Calculated properties

At the ωB97X-D3(BJ) level, gaseous Se(NEtMe)2⁺ (doublet, cation of: bis(ethylmethylamido)selenium) (remark: the ion is at best metastable) shows a q_Hirshfeld(Se) of 0.42 e, a least positive Hirshfeld charge on one ethylmethylamido ligand of 0.18 e, a most positive Hirshfeld charge on one ethylmethylamido ligand of 0.39 e, a Se Hirshfeld spin population of 0.38, a lowest Hirshfeld spin population on one ethylmethylamido ligand of 0.06 and a highest Hirshfeld spin population on one ethylmethylamido ligand of 0.57.

According to r2SCAN+rVV10, the etch step CF3I(g) → CF3 (on 1 Al and 1 O) + I (on 2 Al) (CF3I breaking its C-I bond) on clean α-Al2O3(1-102) surface (simulation cell of 1.22 nm²) (remark: not checked against measurements) has an E_act (adsorbed reactants → TS) of 1.73 eV, a relative TS energy (separated reactants = 0) of 0.96 eV, an E_a (reverse) of 2.99 eV and an overall activation energy (maximum energy increase from any state to any subsequent state) of 1.73 eV.

According to ωB97X-D3(BJ), the gas-phase ligand exchange NbI5 + TiCl4 → NbClI4 + TiCl3I has a reaction entropy change ΔS at 298 K and a pressure of 1 bar of 18.0 J/(mol K) and a ZPE correction to ΔH_rxn of 0.1 kJ mol⁻¹.

According to binary-encounter-Bethe (BEB) theory on Hartree-Fock orbitals with an ωB97M-V threshold, gaseous B(SiCl3)Cl2 (name: dichloro(trichlorosilyl)borane) (remark: this method missed its lab check) has a peak value of the total electron ionisation cross-section Q_ion of 18.6 Å².

According to r2SCAN, the F-vacancy pair (F_{Te}–V_{Cd}) in cadmium telluride (charge -1, Cs symmetry, atom: the defect's F, with 2 Cd as neighbours) has a Cd–F–Cd bond angle of 144 deg.

At the PBEsol level, the band of the twist of CH2 bonded to C and three Mo (mixed with the antisymmetric deformation of CH3 bonded to C; rock of CH3 bonded to C; one mode per cell) at the reacting site before the step Et* → CH2=CH2* + H* (earlier: Et is adsorbed alone) on bare molybdenum (110) substrate (in-plane cell area of 1.1 nm²) (remark: such values missed their lab check in r2SCAN+rVV10) shows a wave number (harmonic) of 1114 cm^-1.

According to harmonic transition-state theory on rev-vdW-DF2, the reaction TaH(NH3)Cp2* → Ta(NH3)Cp2* + H* on N-terminated ε-TaN(10-11) (remark: this method missed its lab check on barriers; an adsorbate's ring lies on the surface, and has nearly left its metal; the barrier may be far too high, as the path may not begin at the reactant's lowest pose) has a log10 k_fwd (s⁻¹) at 200 °C of 5.9, a log10 k_fwd (s⁻¹) at 300 °C of 7.0 and a log10 k_fwd (s⁻¹) at 400 °C of 7.8.

At the HSE06 level, the O-Sn pair (O_{As}–Sn_{Ga}) in gallium arsenide (charge +1, spin 1/2, about C3v symmetry, nucleus: As with 4 Ga at 2.44 to 2.46 Å, 4.81 Å from the atom with the most spin, mean of 3 alike) (remark: this charge is never the stable one; the isotropic part lacks core polarization; in a test radical the isotropic part was over 25% off the all-electron value) shows a ⁷⁵As principal hyperfine coupling constant of smallest magnitude of -1.59 MHz, a ⁷⁵As principal hyperfine coupling constant of intermediate magnitude of -3.92 MHz and an arsenic-75 hyperfine tensor eigenvalue with the largest absolute value of -4.59 MHz.